We ran DFT-HSE06 on the Sc₃As₂Se (010) surface (Immm, orthorhombic) (10.8 Å film) (remark: doubtful: it includes the strain energy of another functional's geometry) and found that its surface energy is 0.62 J/m².

We ran DFT-PBEsol on the TiPdGe (112̄0) surface (P6̄m2, hexagonal) (10.6 Å film) and found that its surface energy is 1.89 J/m².

We ran rVV10 on a sheet of HgSe (Pnma) (3 layers) and found that its conduction band minimum below the vacuum level is 4.96 eV.

When a (112̄0) thin film of La₃ZnN (about 11 Å thick (on the ordered crystal's own axes)) is calculated with DFT-HSE06, the calculated energy gap is 0.00 eV.

We ran DFT-PBEsol on W5Mo4 (I4/mmm) and found that its volume per atom is 15.5 Å³ per atom.

We ran DFT-r2SCAN on zinc-blende GaSb (F-43m) and found that its a is 6.134 Å. In the lab, it shows a = 6.096 Å (zincblende, 298 K).

When Nb substituting for Cr in Ba2ZrCrO6 (Fm-3m) (1 in 4) is calculated with DFT-r2SCAN, the a is 8.168 Å, the ⟨d⟩ from the doped site to its 6 NNs is 1.979 Å and the ΔV/V (per-atom volumes) is 2.445 %.

We ran DFT-PBEsol on the CsTeSe₃ (001) surface (P2₁/c, monoclinic) (13.1 Å film) and found that its ionization potential is 3.59 eV.

When the Ga₂BN₃ (100) surface (Imm2, orthorhombic) (8.8 Å film) is calculated with DFT-r2SCAN, the surface energy is 1.54 J/m².

We ran DFT-PBEsol on Au substituting for Ti in tetragonal PbTiO3 (P4mm) (1 in 8) (remark: doubtful: it relaxed to a cell whose proportions differ from the given one's by over 8%) and found that its total spin magnetic moment of the cell is 0.333 μ_B and its maximum local spin moment is 0.109 μ_B.

When the Cd₅Se₄Te (100) surface (I4̄, tetragonal) (9.7 Å film) is calculated with DFT-r2SCAN, the ionization potential is 5.71 eV.

When Rh₂CoSe₆ (C2/m, monoclinic) is calculated with DFT-r2SCAN, the softest optical mode frequency at q = 0 (negative if unstable) is 84.15 cm-1.

We ran PET-OMAD-S (machine-learned potential) on IrAsTe (P213) and found that its heat of formation is -0.41 eV atom⁻¹.

When the In₅P₃Sb₂ (100) surface (C2, monoclinic) (14.5 Å film) is calculated with HISS+SOC, the conduction band minimum below the vacuum level is 3.24 eV.

We ran DFT-r2SCAN on a neutral Y-on-Mg antisite in MgY2Pd3Al4 (P-4m2) (40-atom cell, from the pure elements) and found that its formation enthalpy is 0.25 eV.

When a neutral sulfur vacancy (V_S) (site 3 of 4) in ZrTaMo₂S₈ (P6̄m2, hexagonal) (36-atom cell, from the pure elements) is calculated with DFT-HSE06 (remark: doubtful: it includes the strain energy of another functional's geometry), the formation enthalpy is 3.35 eV.